Simulation summary

initially bare Al(111), then modified (added Br: 1.2 per nm²), recoil ejection of Br from the surface, kick along the outward normal to the Br atom, which has 1 Br-Al bond to the surface and is outermost, 0.83 nm² cell at 0 K
functional: r2SCAN
remark: this method missed its lab check on differences between elements' cohesive energies
single-point removal energy of neutral Br with no geometry optimization: 3.07 eV

amorphous InZnO_x (In/Zn = 1/3), O atom (bonded to 4 Zn; 2.91 Å from the defect) at interstitial H (charge -1; as a hydroxyl; nearest metals Zn at 2.5 Å, In at 2.5 Å, Zn at 2.6 Å, In at 2.7 Å and Zn at 2.7 Å)
functional: LAK on r2SCAN geometries
remark: such values missed their lab check; a learned potential made the glass; it may ionize in a larger cell; metals trap two of the electrons, and in HSE06 such forms are almost never as stable as charge +1
C_Q(¹⁷O): 2.60 MHz

In2O3 with an amorphous structure, O atom (bonded to 3 In; 2.72 Å from the defect) at an O vacancy holding two H (charge 0; as two H on metals; the missing O was bonded to 4 In; nearest metals In at 2.0 Å, In at 2.2 Å, In at 2.3 Å, In at 2.4 Å and In at 3.3 Å)
functional: LAK on r2SCAN geometries
remark: such values missed their lab check; a learned potential made the glass
C_Q(¹⁷O): 4.91 MHz

the aqueous cleavage of the W-O bond of WO2(OH)-OWO2OH (a cluster model of WO3) by HF, 1 further explicit water, etchant at 1 mol/L, a path on which the metal first binds the new group
functional: ωB97M-V/SMD//B3LYP-D4
remark: this method missed its lab check; the vibrations don't confirm a saddle; includes the metal's uptake of water; the metal may hold too few waters; forms with a further bridge, which can be much lower, were left out
relative electronic energy of TS2 (W-O scission, separated reactants as zero): -51.0 kJ mol⁻¹

reactant complex of the gas-phase insertion Co(tmeda)Cl2 + SiF2 → Co(SiClF2)(tmeda)Cl, quartet; tmeda: tetramethylethylenediamine
functional: ωB97X-D3(BJ)
cobalt–chlorine distance for the bond that the reaction cleaves: 2.28 Å
Mayer bond order (MBO) of the Co–Cl bond cleaved during the reaction: 0.66
r_Co–Si (bond formed during the reaction): 4.14 Å
Mayer bond index of the Co-Si bond that the reaction creates: 0.03
r_Si–Cl (bond formed during the reaction): 2.50 Å
Mayer bond index of the Si-Cl bond that the reaction creates: 0.49

tetragonal copper dialuminide (CuAl2) (space group I4/mcm), random distribution of W on the Al sublattice, 18% of Al sites, equivalent to 11.9 per 100 total lattice sites
functional: PBEsol
remark: a cell changed shape, which a film might not allow
ρ: 6.77 g/cm^3
relative volume difference from the pristine crystal with the same number of sites (uncertain by 0.5 percentage points or more): -2.0 %

10-cation-layer free-standing (110) slab of NaCl-type GaN (Fm-3m), 2×2 supercell, 3 H2O adsorbed on each surface per 50 Å² cell
functional: r2SCAN+rVV10
remark: not checked against measurements
E_parent − E_wurtzite, wurtzite being P63mc: 867.8 meV per cation

luzonite-type AlGa3As4, Hf replacing Al, chemically ordered alloy
functional: DD-RSH-CAM
r_min(Hf–As), charge state q = +1: 2.58 Å
off-center displacement of Hf (charge state +1): 0.02 Å
r_min(Hf–As), charge state q = 0: 2.59 Å
off-center displacement of Hf (charge state 0): 0.01 Å

amorphous InZnO_x (In/Zn = 1/1), O atom (bonded to 1 In and 2 Zn; 2.72 Å from the defect) at interstitial H (charge -1; as H on metal; nearest metals Zn at 1.6 Å, Zn at 1.7 Å, In at 3.3 Å, Zn at 3.5 Å and In at 3.6 Å)
functional: r2SCAN
remark: such values missed their lab check; a learned potential made the glass; usually not the lowest form at this charge; the sign means little, as η is near 1
C_Q(¹⁷O): 5.03 MHz
asymmetry parameter of the nuclear quadrupole interaction: 0.91

clean Co(0001), C atom (bonded to 3 H and C; 2.7 Å above the adsorbate-free surface's top heavy atom) of intact adsorbed AlEt3, at a coverage of 1.19/nm²
functional: r2SCAN ΔSCF on r2SCAN+rVV10 geometries
remark: not checked against measurements; partly dissociated, with a bond stretched by over 18%; at best metastable, as a reacted form is lower
core-level C 1s binding-energy shift (relative to C bonded to 3 H and C in gaseous AlEt3, after adding the adsorbate-free surface's work function): -0.98 eV
initial-state part of the C 1s shift (relative to C bonded to 3 H and C in gaseous AlEt3, after adding the adsorbate-free surface's work function): 1.55 eV
final-state (screening) part of the C 1s shift (relative to C bonded to 3 H and C in gaseous AlEt3, after adding the adsorbate-free surface's work function): -2.53 eV

silicon dangling bond backed by two Si and one Ge near the interface of SiO2 on Si0.75Ge0.25(110) biaxially strained to Si, 0.8 Å into the Si0.75Ge0.25 from interface 2, total charge 0, reaction: Si• + H2O → Si-OH + H
functional: HSE06
remark: one path at one site in one model; the bonds that change differ from those named; the released atom ends up bonded, not free; an end point may not be fully relaxed; not checked against measurements
barrier height for the reverse reaction: 0.42 eV

gaseous ScBr3, name: scandium tribromide
functional: G0W0@ωB97X-D3(BJ)//ωB97X-D3(BJ)
remark: not checked against measurements
BE of occupied level 1 (levels counted from the highest, degeneracies grouped): 10.8 eV
BE of occupied level 2 (levels counted from the highest, degeneracies grouped): 11.3 eV
BE of occupied level 3 (levels counted from the highest, degeneracies grouped): 11.4 eV
BE of occupied level 4 (levels counted from the highest, degeneracies grouped): 11.9 eV
BE of occupied level 5 (levels counted from the highest, degeneracies grouped): 12.7 eV
BE of occupied level 6 (levels counted from the highest, degeneracies grouped): 23.6 eV

trigonal tantalum heminitride (Ta2N) (space group P-31m), bound C–vacancy pair, with the vacancy on the N site,, most stable of the inequivalent N sites, C next to 6 Ta, N vacancy formation counted, C source CH4 → H2, removed N referenced to pure N
functional: RPBE on rescaled r2SCAN geometries
remark: not checked against measurements
energy of solution ΔE_sol (ZPE not included): 1.69 eV
E_sol incl. r2SCAN ZPE: 1.17 eV

hydroxylated (0001) surface of α-Al2O3 at a bridging OH coverage of 15.3 nm⁻², gain peak (mostly the O-H stretch of weakly hydrogen-bonded OH bonded to two Al) in the infrared difference spectrum (after less before, reacting groups only, field normal to the surface, 20 cm-1 line width) of the step O-MoCl4* + H2O → O-MoCl3(OH)* + HCl (earlier: MoCl5 binds at O-H and loses Cl as HCl), 1.4 nm² surface cell
functional: r2SCAN+rVV10
remark: such values missed their lab check in r2SCAN+rVV10; the product may have lower forms
harm. freq.: 3797 cm⁻¹

CHCHCCHC* → CHCHCCC* + H* on Al/Cu-terminated η2-CuAl(001) (axes b < c < a)
functional: r2SCAN+rVV10//rev-vdW-DF2
remark: not checked against measurements
energy change of the surface reaction, each species adsorbed on its own: 0.51 eV

a-InGaZnO (In:Ga:Zn = 3:1:1), O atom (bonded to 2 In, 1 Ga and 2 Zn; 3.61 Å from the defect) at interstitial H (charge +1; as a hydroxyl; nearest metals In at 2.4 Å, Zn at 2.5 Å, Zn at 2.6 Å, In at 2.6 Å and In at 2.6 Å)
functional: r2SCAN
remark: such values missed their lab check; a learned potential made the glass
C_Q(¹⁷O): -1.69 MHz
asymmetry parameter of the nuclear quadrupole interaction: 0.79

clean Si0.5Ge0.5(100)-p(2×2) with buckled dimers, B atom (in BCl2; bonded to 2 Cl, and to Ge of the surface) of reacted BCl3 (split into BCl2 (on Ge) and Cl (on Si)), at a coverage of 0.82/nm²
functional: r2SCAN ΔSCF on r2SCAN+rVV10 geometries
remark: not checked against measurements; one random arrangement of the alloy; other products may be lower
B 1s CLS in the initial-state approximation, relative to B bonded to 3 Cl in an isolated BCl3 molecule: -0.86 eV

bare β-Ga2O3 (010) surface, surface Ga atom (bonded to 3 O, and to C of the adsorbate; 0.1 Å above the adsorbate-free surface's top heavy atom) beside reacted GaMe3 (split into C2H6Ga (on O) and CH3 (on Ga)), at a coverage of 0.73/nm²
functional: r2SCAN+rVV10
remark: the surface is metastable, as it has a lower form; other products may be lower
shortest Ga–O bond: 1.87 Å
longest Ga-O bond distance: 1.91 Å
gallium–carbon bond distance to the adsorbate: 1.95 Å

gaseous PHF2, name: difluorophosphine
functional: binary-encounter-Bethe (BEB) theory on G0W0 levels//ωB97X-D3(BJ)
remark: not checked against measurements
electron-impact total ionization cross section (TICS) at 12 eV: 0.0987 Å²
electron-impact total ionization cross section (TICS) at 15 eV: 0.398 Å²
electron-impact total ionization cross section (TICS) at 20 eV: 1.24 Å²
electron-impact total ionization cross section (TICS) at 30 eV: 3.01 Å²
electron-impact total ionization cross section (TICS) at 50 eV: 4.75 Å²
electron-impact total ionization cross section (TICS) at 70 eV: 5.38 Å²

SiH2I2* dissociation into SiHI2* and H* on Si-terminated Mo3Si(110) with 7.4 preadsorbed Br atoms per nm², supercell area of 1.35 nm²
functional: harmonic transition-state theory on rev-vdW-DF2
remark: this method missed its lab check on clean surfaces' barriers; the layer rearranges into a higher form than its reference, and a lower one may exist; an adsorbed state may be short-lived; only an estimate, as no saddle converged
log10 of the reverse rate constant in s⁻¹ at 300 °C, per site at unit coverages: 11.1

amorphous InGaO_x (In/Ga = 1/5), Ga atom (bonded to 4 O; 3.17 Å from the defect) at an O vacancy (charge 0; the missing O was bonded to 3 Ga; nearest metals Ga at 1.4 Å, Ga at 1.6 Å, Ga at 2.8 Å, Ga at 3.2 Å and Ga at 3.4 Å)
functional: HSE06 on r2SCAN geometries
remark: such values missed their lab check; a learned potential made the glass
⁷¹Ga quadrupole coupling constant (C_Q): -17.6 MHz

monoclinic zirconium(IV) oxide (space group P2_1/c), H interstitial adjacent to Ta replacing Zr, charge -1, spin 1/2, about C1 symmetry, nucleus: H with 1 Ta at 1.81 Å and 1 Zr at 2.18 Å, part of the defect, 1.81 Å from the atom with the most spin
functional: PBEsol on HSE06 geometries
isotropic component of the ¹H hyperfine tensor: -14.7 MHz
¹H anisotropic hyperfine constant b (A∥ = a + 2b): 4.94 MHz
Voronoi spin population of the atom: 0.005 electrons

intermediate of the gas-phase silylation Rh(Me-amd)(CO)2 + Si2H6 → Rh(SiH3)(CO)2 + SiH3N(C(CH3)(NCH3))(CH3), singlet, whose only reacting bonds are the old Rh-N and the new Rh-Si; Me-amd: N,N'-dimethylacetamidinate
functional: r2SCAN-D4//ωB97X-D3(BJ)
remark: not checked against measurements
H(298 K) − ΣH(free reactants, 298 K): -58.7 kJ mol⁻¹

fragmentation Ta(CH3O)4(NH)(a) → Ta(CH3O)4(a) + NH(a) on (10-11)-oriented ε-TaN with nitrogen termination
functional: rev-vdW-DF2
remark: this method puts whole depositions too far uphill
energy change of the surface reaction, each species adsorbed on its own: -0.91 eV